Computed values

r²SCAN+rVV10 run on Y3Ge5Br (Cmcm, orthorhombic) finished: calculated density = 6.00 g/cm3, energy above the lowest-energy combination of other phases = 76 meV atom⁻¹, E_coh = 4.75 eV atom⁻¹, N(EF) = 0.32 per eV per atom
r²SCAN run on Ta2Co2GaAs (I-42d), (101) surface, no spin finished: E_surf = 2.73 J/m²
r²SCAN run on AlAg2LaS4 (I222, orthorhombic) finished: shear modulus G = 17 GPa, Young's modulus = 48 GPa
r²SCAN run on Fe8Ga (C2/m), (31-1) surface finished: work function Φ = 3.92 eV
r²SCAN run on Cr2RhO6 (P42/mnm), (110) surface finished: work function Φ = 6.18 eV
r²SCAN run on Y3InSbAsTe2 (R3m) finished: shear modulus G = 33 GPa, Young's modulus = 78 GPa
r²SCAN run on Al6Ga2Co (P-62m, hexagonal), (10-12) facet, no spin finished: work function Φ = 4.23 eV
r²SCAN+rVV10 run on Sr3Te2Br2 (R-3m) finished: cell volume per atom = 35.8 Å^3/atom
r²SCAN run on HgAgBa4GeSb (P4/mmm, tetragonal) finished: cell volume per atom = 35.3 Å^3/atom
r²SCAN run on Na8Si7O18 (R-3m), interstitial Na finished: Na binding energy (one added atom) = -2.29 eV, intercalation voltage for one added Na atom = -2.29 V, relaxation volume of one Na interstitial = 11.8 Å³, Δμ_tot of the cell upon incorporation of a single Na atom = 0.00 Bohr magnetons, onset potential for sodium insertion = -2.29 V
r²SCAN run on Al4Zn7Cd3Se15 (P1, triclinic), neutral V_Cd, Cd-rich finished: defect formation energy = 0.63 eV
r²SCAN run on BeCN2 (P21/c, monoclinic) finished: shear modulus G = 115 GPa, Young's modulus = 288 GPa
HSE06+D3 run on Li3(CO3)(OH) (P21/c) finished: formation energy per atom = -1.89 eV atom⁻¹
r²SCAN run on PtYAs (P63/mmc, hexagonal) finished: formation energy per atom = -1.38 eV atom⁻¹
r²SCAN run on V2Ba4O8Te (Cc, monoclinic), (100) facet (remark: may be polar) finished: E_surf = 0.49 J/m²
r²SCAN run on Mg3AsN (P63/mmc, hexagonal) finished: bulk elastic modulus = 83 GPa